Simulation summary

r2SCAN+rVV10 run on (211)-oriented BaY2Te4 surface [I-42d, No. 122] finished: surface energy = 0.58 J m-2
r2SCAN run on NbCoSn [F-43m, No. 216] finished: formation energy per atom = -0.30 eV per atom
r2SCAN run on (001)-oriented LiHfRh4Ga2 surface [P4/mmm, No. 123] finished: surface energy = 1.83 J m-2
r2SCAN+rVV10 run on RbTa7Mo2N10 [P6_3/mmc, No. 194] finished: elongation of the Wulff polyhedron = 1, ECS flatness = 6.92, surface area fraction of the dominant form on the equilibrium crystal shape = 79 %, area-weighted mean surface energy from the Wulff construction = 0.89 J m-2, energy of formation for a particle 5 nanometres in size = -1.009 eV per atom, Wulff shape sphericity Ψ = 0.52
r2SCAN+U run on Cr5O12 [Pbcn, No. 60] finished: ρ = 3.12 g/cm3, energy relative to competing phases = -7 meV/atom
r2SCAN run on MnNi [Pnma] finished: formation energy per atom = -0.20 eV per atom
HSE06 run on YAgZnAs2 [P3m1, No. 156] finished: net magnetization = 0.00 μB per atom
PBEsol run on (001)-oriented Ba2Bi surface [I4/mmm, No. 139] finished: surface energy = 0.34 J m-2
derived from HSE06, and from the study of self-trapping (r2SCAN, with the carrier's self-interaction removed), with any spin-orbit correction run on Ba2Sr3O(O2)4 [C2, No. 5] finished: calculated band gap (including any spin-orbit correction) minus the self-trapped hole level depth = 1.90 eV
HSEsol run on tetragonal double perovskite Sr2GaSbO6 finished: calculated E_g^dir = 3.55 eV, ρ = 6.48 g/cm3, energy relative to competing phases = -16 meV/atom [measured: density 6.22 g/cm³ (tetragonal)]
r2SCAN run on Rb2ZnSnO4 [Pca2_1, No. 29] finished: atomic volume = 17.9 A^3/atom
DD-r2SCANH with spin-orbit coupling run on Ti3MoTe3O2F16 [P1, No. 1] finished: calculated energy gap = 3.62 eV